glassy Al₂O₃, reaction Al-O + H2O → Al-OH + H-O of one molecule with one Al-O bond, for one 1.95 Å Al–O linkage taken as typical, its target Al having 5 bonds to O and its leaving O bridging 3 Al at 98° and 121° to the linkage, with the molecule at the site before reaction; r2SCAN+rVV10 (remark: a learned potential made the glass; other bonds change too); net Bader charge of the aluminum atom under attack: 2.50 e; partial charge (Bader) on the leaving O: -1.67 e; net atomic charge of the molecule's O from Bader analysis: -1.38 e; partial charge (Bader) on the transferred H: 0.65 e
glassy AlN, reaction Al-N + HCl → Al-Cl + H-N of one molecule with one Al-N bond, at one 1.92 Å bond picked as typical, with the attacked Al bonded to 4 N, and the leaving N to 4 Al at angles of 102°, 106° and 124° to the bond, before the molecule comes; r2SCAN+rVV10 (remark: a learned potential made the glass); net Bader charge of the aluminum atom under attack: 2.40 e; partial charge (Bader) on the leaving N: -2.39 e